Relaxed structures from a DFT study of the aqueous cleavage of the Ga-N bond of GaF2(H2O)-NHGa(OH)2(H2O) (a cluster model of GaN) by HCl; 3 further explicit waters, its parts already together

They can include metastable forms and fragments. Learned potentials proposed many of the starting structures.

The reactants' complex (1 Cl, 2 F, 2 Ga, 14 H, 1 N and 7 O atoms, singlet), relaxed in B3LYP-D4 in a continuum of water:
27
pbc="F F F"
O 2.049 1.51 0.667
Ga 0.245 1.182 0.614
O -0.971 2.47 1.102
O -0.157 -0.349 1.717
N -0.222 0.722 -1.24
Ga -0.013 -1.106 -1.836
O 1.611 -1.823 -1.168
F -1.375 -2.149 -1.256
F 0.085 -1.237 -3.629
Cl 1.59 -2.816 1.646
O 3.355 0.012 -1.099
O -3.425 1.36 0.7
O -2.492 -1.169 1.068
H 2.404 1.563 1.567
H -0.855 2.778 2.013
H 0.471 -1.132 1.701
H -1.1 -0.718 1.525
H -1.198 1.001 -1.395
H 1.576 -2.212 -0.234
H 4.219 -0.266 -0.76
H 0.336 1.32 -1.863
H 2.376 -1.119 -1.155
H 2.957 0.601 -0.394
H -2.565 1.837 0.839
H -3.709 1.599 -0.195
H -2.919 -0.297 0.865
H -2.27 -1.564 0.201

The products' complex (1 Cl, 2 F, 2 Ga, 14 H, 1 N and 7 O atoms, singlet), relaxed in B3LYP-D4 in a continuum of water:
27
pbc="F F F"
O 0.211 0.141 3.747
Ga 0.571 0.46 1.983
O 2.061 1.415 1.486
O 0.645 -1.304 1.235
N -0.922 1.363 1.048
Ga -1.442 -0.119 -2.435
O -0.483 1.31 -1.79
F -2.594 -0.696 -1.13
F -0.319 -1.545 -2.645
Cl -2.576 0.203 -4.286
O 2.224 1.214 -1.247
O -1.734 -2.279 0.862
O 1.872 -1.476 -1.019
H 0.179 0.961 4.263
H 2.856 1.144 1.97
H 1.152 -1.387 0.346
H -0.265 -1.733 1.096
H -1.04 2.325 1.381
H -2.091 -1.752 0.11
H -0.752 2.152 -2.189
H -1.811 0.877 1.204
H 2.237 1.357 -0.269
H 1.272 1.308 -1.49
H -1.746 -3.201 0.561
H -0.764 1.399 0.019
H 2.126 -0.526 -1.161
H 1.134 -1.613 -1.65

An intermediate (1 Cl, 2 F, 2 Ga, 14 H, 1 N and 7 O atoms, singlet), relaxed in B3LYP-D4 in a continuum of water:
27
pbc="F F F"
O -1.389 -1.192 2.867
Ga -0.442 -0.178 1.67
O 1.052 -1.227 1.058
O 0.417 1.351 2.256
N -1.656 0.19 0.176
Ga -1.145 -0.109 -1.707
O -0.498 1.914 -1.692
F -1.544 -1.97 -1.555
F 0.524 -0.511 -2.405
Cl -2.665 0.372 -3.269
O 0.201 -3.349 -0.172
O 2.507 0.027 -0.684
O 1.416 2.44 0.065
H -0.863 -1.417 3.649
H 1.675 -0.747 0.408
H -0.174 1.928 2.764
H 1.057 2.146 0.953
H -1.966 1.163 0.271
H -0.195 2.222 -2.561
H -0.506 -2.91 -0.713
H -2.492 -0.384 0.336
H 0.237 2.144 -1.048
H -0.264 -3.957 0.423
H 2.307 0.961 -0.447
H 0.765 -2.094 0.614
H 1.897 -0.157 -1.433
H 1.744 3.345 0.173

The products' complex (1 Cl, 2 F, 2 Ga, 14 H, 1 N and 7 O atoms, singlet), relaxed in B3LYP-D4 in a continuum of water:
27
pbc="F F F"
O -0.628 -0.532 1.654
Ga 1.028 -1.218 1.171
O 1.838 -2.371 2.353
O -0.341 2.073 2.543
N 2.297 0.318 1.06
Ga -0.568 1.549 -1.289
O -1.786 0.293 -0.438
F 1.226 1.924 -0.986
F -1.031 2.792 0.057
Cl -1.426 2.54 -3.076
O 0.128 -0.119 -2.301
O 0.777 -1.886 -0.55
O -2.483 -1.814 -1.91
H -0.532 0.324 2.133
H 0.417 -0.845 -1.638
H -0.615 2.409 1.656
H -0.999 2.423 3.162
H 3.249 0.012 0.837
H 1.494 -2.472 -0.835
H 1.306 -3.165 2.511
H 2.343 0.837 1.943
H 0.915 0.085 -2.832
H -1.367 -0.083 0.437
H -2.051 -0.491 -0.999
H 1.992 0.978 0.322
H -1.841 -1.85 -2.638
H -3.343 -1.709 -2.346

The reactants' complex (1 Cl, 2 F, 2 Ga, 14 H, 1 N and 7 O atoms, singlet), relaxed in B3LYP-D4 in a continuum of water:
27
pbc="F F F"
O 0.229 -2.213 -0.684
Ga -1.283 -1.12 -0.89
O -2.836 -1.698 -1.687
O -1.988 -1.849 0.99
N -1.067 0.652 -0.082
Ga 0.421 0.89 1.26
O 1.726 -0.361 0.303
F -0.176 -0.566 2.337
F -0.396 2.232 2.267
Cl 2.298 1.052 -2.427
O 2.052 1.127 2.561
O -0.46 -0.36 -2.697
O 1.327 2.408 0.14
H 0.063 -2.934 -0.059
H -2.886 -1.424 -2.614
H -1.385 -1.434 1.666
H -2.891 -1.569 1.214
H -1.935 0.894 0.406
H 1.228 -1.188 -0.031
H 2.59 0.323 2.664
H -0.963 1.359 -0.815
H 2.1 0.031 -0.523
H 1.788 1.39 3.458
H 0.429 0.08 -2.621
H -0.358 -1.036 -3.387
H 1.621 2.132 -0.77
H 0.75 3.18 0.021
